Relaxed structures from a DFT study of C on B's site next to a vacancy of N in BN (P63/mmc); at the measured lattice

They can include metastable forms, forms that only their symmetry keeps from distorting, and reference structures, such as a clean host or a free molecule. Many lattices were held, and may come from another functional. Learned potentials proposed many of the starting structures, and made any amorphous part.

A supercell with the defect (47 B, 1 C and 47 N atoms, charge +1, net moment 1 μB), relaxed in r2SCAN:
95
Lattice="7.512 0 6.661 -7.512 0 6.661 0 -8.6741 -6.661" pbc="T T T"
N -1.222 -7.967 -4.999
B 0.025 -7.232 -4.997
B -3.767 -7.946 -1.661
B -1.262 -7.945 -1.662
B 1.242 -7.945 -1.664
B 3.745 -7.945 -1.669
N -2.513 -7.222 -1.658
N -0.009 -7.222 -1.661
N 2.494 -7.222 -1.665
B -2.515 -5.777 -1.672
B -0.01 -5.777 -1.666
B 2.493 -5.777 -1.664
N -1.262 -5.053 -1.671
N 1.242 -5.054 -1.661
B 1.242 -3.609 -1.661
N -0.01 -2.885 -1.659
C -1.37 -4.992 1.533
B -2.462 -7.192 1.646
N -2.498 -5.699 1.616
N -1.304 -3.662 1.616
B 0.009 -2.942 1.643
N -6.236 -7.964 1.664
N 3.796 -7.956 1.671
N -3.716 -7.919 1.658
N 1.292 -7.917 1.676
N -1.175 -7.832 1.684
B -4.991 -7.222 1.663
B 2.565 -7.239 1.677
B 5.046 -7.23 1.666
B 0.114 -7.12 1.706
N -5.009 -5.77 1.673
N 2.536 -5.8 1.679
N 5.031 -5.782 1.665
B 1.259 -5.18 1.709
B 3.786 -5.055 1.671
B -3.803 -5.012 1.664
N 1.219 -3.716 1.683
N -3.786 -3.588 1.668
N 3.766 -3.61 1.675
B -2.553 -2.873 1.662
B 2.499 -2.929 1.677
N -2.494 -1.452 1.668
N 0.008 -1.497 1.653
N 2.514 -1.468 1.669
B -1.232 -0.739 1.659
B 1.267 -0.745 1.663
B -1.262 -7.945 4.992
B 1.242 -7.945 4.999
N -2.513 -7.222 4.985
N -0.01 -7.222 4.993
N 2.494 -7.222 4.999
B -2.514 -5.777 4.993
B -0.01 -5.777 4.992
B 2.493 -5.777 4.996
N -3.766 -5.054 4.991
N -1.262 -5.054 4.986
N 1.242 -5.054 4.993
N 3.746 -5.054 4.996
B -3.767 -3.608 4.998
B -1.263 -3.608 4.994
B 1.241 -3.608 4.992
B 3.745 -3.608 4.991
B 6.249 -3.608 4.988
N -5.018 -2.885 5.002
N -2.514 -2.885 4.991
N -0.01 -2.885 4.988
N 2.494 -2.885 4.992
N 4.998 -2.885 4.995
B -5.019 -1.439 5.002
B -2.515 -1.439 4.999
B -0.011 -1.439 4.995
B 2.493 -1.439 4.993
B 4.997 -1.439 4.992
N -3.766 -0.716 5.001
N -1.262 -0.716 4.998
N 1.242 -0.717 4.995
N 3.746 -0.716 4.992
N 6.25 -0.716 4.994
N 0.01 -5.78 8.329
B -1.237 -5.048 8.329
B 1.245 -5.043 8.334
N -1.248 -3.594 8.332
N 1.241 -3.593 8.336
B -2.49 -2.862 8.334
B -0.005 -2.862 8.336
B 2.475 -2.86 8.335
N -2.475 -1.4 8.334
N 0.01 -1.404 8.339
N 2.507 -1.422 8.337
B -3.738 -0.712 8.329
B -1.217 -0.653 8.34
B 1.262 -0.696 8.336
B 3.77 -0.72 8.334
B -0.011 -1.439 11.659
N 1.242 -0.717 11.662

A supercell with the defect (47 B, 1 C and 47 N atoms, charge +1, net moment 1 μB), relaxed in HSE06:
95
Lattice="7.512 0 6.661 -7.512 0 6.661 0 -8.6741 -6.661" pbc="T T T"
N -1.223 -7.97 -4.997
B 0.023 -7.234 -4.997
B -3.764 -7.944 -1.661
B -1.259 -7.944 -1.66
B 1.245 -7.944 -1.665
B 3.748 -7.944 -1.671
N -2.51 -7.22 -1.655
N -0.006 -7.22 -1.658
N 2.498 -7.221 -1.666
B -2.511 -5.775 -1.666
B -0.007 -5.776 -1.661
B 2.496 -5.776 -1.664
N -1.259 -5.052 -1.659
N 1.245 -5.052 -1.659
B 1.245 -3.607 -1.66
N -0.007 -2.884 -1.657
C -1.391 -4.984 1.648
N -6.238 -7.967 1.664
N 3.796 -7.958 1.668
N -3.717 -7.921 1.664
N 1.292 -7.921 1.668
N -1.173 -7.828 1.668
B -4.994 -7.224 1.664
B -2.462 -7.193 1.663
B 2.565 -7.241 1.668
B 5.045 -7.232 1.666
B 0.123 -7.112 1.671
N -5.016 -5.771 1.666
N 2.537 -5.803 1.666
N 5.03 -5.784 1.665
N -2.508 -5.697 1.659
B 1.254 -5.196 1.669
B 3.785 -5.056 1.666
B -3.813 -5.012 1.666
N -1.313 -3.661 1.658
N 1.215 -3.725 1.665
N -3.792 -3.588 1.667
N 3.764 -3.611 1.666
B -2.561 -2.871 1.666
B 0.007 -2.948 1.661
B 2.494 -2.935 1.665
N -2.499 -1.451 1.667
N 0.006 -1.502 1.662
N 2.511 -1.472 1.665
B -1.234 -0.742 1.664
B 1.265 -0.749 1.663
B -1.259 -7.944 4.99
B 1.245 -7.944 4.995
N -2.51 -7.22 4.984
N -0.006 -7.221 4.988
N 2.498 -7.221 4.996
B -2.511 -5.775 4.995
B -0.007 -5.776 4.99
B 2.496 -5.776 4.993
N -3.763 -5.052 4.992
N -1.259 -5.052 4.987
N 1.245 -5.053 4.988
N 3.749 -5.052 4.998
B -3.764 -3.606 4.998
B -1.259 -3.607 4.996
B 1.245 -3.607 4.989
B 3.748 -3.606 4.991
B 6.252 -3.607 4.994
N -5.015 -2.884 5.001
N -2.511 -2.884 4.992
N -0.007 -2.884 4.986
N 2.497 -2.884 4.99
N 5.001 -2.884 4.998
B -5.016 -1.438 5
B -2.511 -1.437 4.999
B -0.007 -1.438 4.994
B 2.496 -1.438 4.99
B 5 -1.437 4.992
N -3.763 -0.715 5
N -1.259 -0.715 4.998
N 1.245 -0.715 4.993
N 3.749 -0.715 4.99
N 0.006 -5.782 8.327
B -1.24 -5.049 8.327
B 1.24 -5.044 8.328
N -1.251 -3.595 8.329
N 1.236 -3.594 8.329
B -2.493 -2.862 8.328
B -0.009 -2.862 8.329
B 2.47 -2.86 8.329
N -2.476 -1.4 8.328
N 0.007 -1.404 8.33
N 2.504 -1.424 8.33
B -3.741 -0.714 8.327
B 1.259 -0.697 8.33
B 3.766 -0.72 8.329
B -1.218 -0.65 8.329
B -0.007 -1.438 11.658
N -1.259 -0.715 11.653
N 1.245 -0.715 11.659

A supercell with the defect (47 B, 1 C and 47 N atoms, charge +1, net moment 1 μB), relaxed in PBEsol:
95
Lattice="7.512 0 6.661 -7.512 0 6.661 0 -8.6741 -6.661" pbc="T T T"
N -1.221 -7.966 -5.002
B 0.026 -7.231 -4.999
B -3.768 -7.946 -1.66
B -1.263 -7.945 -1.658
B 1.24 -7.945 -1.659
B 3.744 -7.945 -1.669
N -2.515 -7.222 -1.656
N -0.011 -7.222 -1.654
N 2.493 -7.222 -1.661
B -2.516 -5.777 -1.673
B -0.012 -5.777 -1.66
B 2.492 -5.777 -1.659
N -1.264 -5.053 -1.671
N 1.241 -5.054 -1.653
B 1.24 -3.609 -1.656
N -0.011 -2.885 -1.657
C -1.352 -5.002 1.467
B -2.462 -7.191 1.638
N -2.487 -5.702 1.588
N -1.294 -3.669 1.586
B 0.009 -2.942 1.632
N 0.01 -1.496 1.645
N -6.235 -7.964 1.661
N 3.797 -7.956 1.672
N -3.715 -7.921 1.654
N 1.288 -7.911 1.681
N -1.174 -7.829 1.701
B -4.99 -7.222 1.66
B 2.564 -7.237 1.681
B 5.047 -7.229 1.665
B 0.109 -7.107 1.731
N -5.004 -5.77 1.672
N 2.53 -5.798 1.687
N 5.03 -5.781 1.667
B 1.247 -5.182 1.735
B 3.783 -5.053 1.676
B -3.793 -5.015 1.655
N 1.218 -3.718 1.697
N -3.78 -3.589 1.66
N 3.766 -3.609 1.684
B -2.543 -2.88 1.651
B 2.496 -2.93 1.688
N -2.491 -1.454 1.662
N 2.514 -1.469 1.674
B -1.23 -0.739 1.651
B 1.267 -0.744 1.661
B -1.264 -7.945 4.989
B 1.24 -7.946 4.997
N -2.515 -7.222 4.984
N -0.011 -7.222 4.987
N 2.493 -7.222 4.997
B -2.516 -5.777 4.992
B -0.012 -5.777 4.984
B 2.492 -5.777 4.991
N -3.767 -5.054 4.993
N -1.263 -5.054 4.981
N 1.241 -5.054 4.985
N 3.745 -5.054 4.992
B -3.768 -3.608 5
B -1.264 -3.609 4.992
B 1.24 -3.608 4.988
B 3.743 -3.608 4.987
B 6.248 -3.608 4.988
N -5.019 -2.885 5.006
N -2.515 -2.885 4.993
N -0.011 -2.885 4.986
N 2.493 -2.885 4.989
N 4.997 -2.885 4.992
B -5.02 -1.44 5.005
B -2.516 -1.439 5.001
B -0.012 -1.439 4.995
B 2.492 -1.439 4.992
B 4.996 -1.439 4.991
N -3.767 -0.717 5.004
N -1.263 -0.716 5.001
N 1.241 -0.717 4.996
N 3.745 -0.716 4.991
N 6.249 -0.717 4.993
N 0.012 -5.779 8.33
B -1.237 -5.047 8.332
B 1.25 -5.043 8.336
N -1.247 -3.593 8.339
N 1.244 -3.593 8.339
B -2.49 -2.86 8.342
B -0.003 -2.86 8.343
B 2.48 -2.86 8.335
N -2.473 -1.399 8.343
N 0.01 -1.403 8.35
N 2.509 -1.421 8.338
B -3.739 -0.712 8.333
B 1.262 -0.692 8.341
B 3.772 -0.721 8.333
B -1.217 -0.649 8.354
B -0.012 -1.439 11.66
N 1.241 -0.717 11.664

A supercell with the defect (47 B, 1 C and 47 N atoms, charge +1, net moment 1 μB), relaxed in RPBE:
95
Lattice="7.512 0 6.661 -7.512 0 6.661 0 -8.6741 -6.661" pbc="T T T"
N -1.221 -7.967 -5.001
B 0.026 -7.232 -4.998
B -3.767 -7.945 -1.659
B -1.262 -7.945 -1.656
B 1.241 -7.945 -1.656
B 3.745 -7.945 -1.669
N -2.514 -7.221 -1.655
N -0.01 -7.221 -1.65
N 2.494 -7.222 -1.659
B -2.515 -5.776 -1.672
B -0.011 -5.777 -1.657
B 2.493 -5.777 -1.657
N -1.263 -5.053 -1.67
B 1.241 -3.608 -1.653
N -0.011 -2.885 -1.655
N 1.242 -5.054 -1.649
C -1.354 -5.002 1.491
B -2.462 -7.192 1.643
N -2.491 -5.703 1.599
N -1.297 -3.668 1.599
B 0.009 -2.945 1.639
N 0.009 -1.499 1.65
N -6.236 -7.965 1.664
N 3.797 -7.957 1.669
N -3.716 -7.921 1.657
N 1.288 -7.91 1.676
N -1.17 -7.822 1.697
B -4.99 -7.223 1.663
B 2.565 -7.238 1.677
B 5.047 -7.23 1.663
B 0.116 -7.092 1.722
N -5.006 -5.771 1.674
N 2.529 -5.8 1.681
N 5.029 -5.781 1.662
B 1.237 -5.196 1.727
B 3.781 -5.054 1.671
B -3.797 -5.015 1.661
N 1.214 -3.727 1.695
N -3.783 -3.589 1.667
N 3.765 -3.61 1.678
B -2.546 -2.879 1.658
B 2.493 -2.936 1.684
N -2.492 -1.454 1.667
N 2.513 -1.472 1.673
B -1.23 -0.741 1.656
B 1.267 -0.747 1.664
B -1.263 -7.945 4.986
B 1.241 -7.945 4.996
N -2.514 -7.221 4.98
N -0.01 -7.222 4.983
N 2.494 -7.222 4.997
B -2.515 -5.776 4.987
B -0.011 -5.776 4.979
B 2.493 -5.777 4.99
N -3.766 -5.053 4.991
N -1.262 -5.053 4.974
N 1.242 -5.053 4.983
N 3.746 -5.053 4.992
B -3.767 -3.608 5
B -1.263 -3.608 4.988
B 1.241 -3.608 4.986
B 3.744 -3.607 4.988
B 6.249 -3.608 4.988
N -5.018 -2.885 5.008
N -2.514 -2.885 4.99
N -0.011 -2.885 4.984
N 2.494 -2.885 4.99
N 4.998 -2.885 4.993
B -5.019 -1.439 5.006
B -2.515 -1.439 5.001
B -0.011 -1.439 4.996
B 2.493 -1.439 4.993
B 4.997 -1.438 4.991
N -3.766 -0.716 5.005
N -1.262 -0.716 5.002
N 1.242 -0.716 4.999
N 3.746 -0.716 4.992
N 6.25 -0.716 4.992
N 0.011 -5.78 8.328
B -1.238 -5.047 8.327
B 1.248 -5.043 8.335
N -1.248 -3.593 8.333
N 1.242 -3.592 8.338
B -2.491 -2.859 8.336
B -0.005 -2.859 8.339
B 2.477 -2.859 8.336
N -2.473 -1.397 8.338
N 0.009 -1.401 8.344
N 2.507 -1.42 8.338
B -3.74 -0.714 8.332
B 1.26 -0.69 8.338
B 3.771 -0.721 8.333
B -1.215 -0.644 8.348
B -0.011 -1.439 11.66
N 1.242 -0.716 11.664
